Simulation summary

MnGe2 (I4/mcm) by r²SCAN → cell volume per atom 15.2 A^3/atom
Pt2MnSi (Pnma) by r²SCAN → volumetric mass density 12.90 g/cm^3, signed distance to the hull of all other phases (positive above) 61 meV per atom, cohesive energy Ec 5.48 eV atom⁻¹, total DOS at the Fermi energy 0.31 per eV per atom
Cd2ZnSe3 (Cc) by r2SCAN+rVV10 → magnetic moment 0.00 μ_B/atom
huntite-type neodymium gallium borate(01-12) surface by r²SCAN → γ_surf 1.57 J m⁻²
KNa2P3O9 (P-1) by r²SCAN → enthalpy of formation -2.42 eV atom⁻¹
Ba7TiTa8O16N8 (Pm) by r²SCAN → magnetic moment 0.00 μ_B/atom
Ag2ZnGeTeS3 (P1) by G0W0@r2SCAN (with r2SCAN's spin-orbit coupling added) → calculated minimum direct band gap (G0W0+SOC) 1.91 eV, calculated G0W0+SOC direct–fundamental gap difference 0.00 eV
zinc oxysulfate (Zn3O(SO4)2) (Cmcm) by HSE → low-frequency dielectric constant 10.3
Ag18Bi5TaSe18 (P1) by HSE → calculated band gap 0.63 eV
Hf2TiN(103) surface (Immm) by r²SCAN → E_ads(Cl) from r2SCAN -2.856 eV
Li2C2N8·2H2O (P-1) by r2SCAN+D4 → enthalpy of formation -0.47 eV atom⁻¹
HfSeS (P3m1) by optB86b-vdW → magnetic moment 0.00 μ_B/atom
AcOCl (P4/nmm) by r2SCAN+rVV10 → volumetric mass density 7.26 g/cm^3, signed distance to the hull of all other phases (positive above) -244 meV per atom, cohesive energy Ec 6.26 eV atom⁻¹ [observed: density = 7.23 g/cm³ (298 K)]
LiBeAs (P4/nmm) by r²SCAN → volumetric mass density 3.49 g/cm^3, signed distance to the hull of all other phases (positive above) -113 meV per atom, cohesive energy Ec 3.33 eV atom⁻¹ [observed: density = 3.41 g/cm³ (ZrSiS type, single crystal)]
Ba2Hf3O8 (C2/m), neutral O-site vacancy by r²SCAN → total magnetic moment difference (cell with one vacancy minus perfect cell) 0.00 μB
Mn3CoB4(012) surface (Pm) by RPBE → RPBE adsorption energy of H -0.411 eV, RPBE adsorption energy of CO -1.20 eV, RPBE ΔΔE_ads (H − CO) 0.79 eV
ordered Mg0.2Zn0.8S (P3m1) by an optimally tuned hybrid (PBE-based) → short-range HFX fraction αSR (tuned) 42.3 %, Wannier function spread (tuning orbital) 1.96 Å²
Mg6AgIn3 (P2_1/m) by r²SCAN → magnetic moment 0.00 μ_B/atom
lithium oxalate (Li2C2O4) (P2_1/c), (21-1) surface by r²SCAN → γ_surf 0.31 J m⁻²
bismuth telluride (Bi2Te3) (C2/m) by r2SCAN+rVV10 → magnetic moment 0.00 μ_B/atom
Ba3Sn2 (P4/mbm) by r2SCAN+rVV10 → bulk modulus B0 25 GPa
BiScO4 (P2/c), (11-1) surface by r²SCAN → ΔE_H* (anion site) -2.53 eV
ludwigite-type Ni2CrO2(BO3), (201) surface by r2SCAN+U (remark: may be polar) → γ_surf 1.48 J m⁻²
LaGdO2 (I4_1/amd) by r²SCAN → bulk modulus B0 143 GPa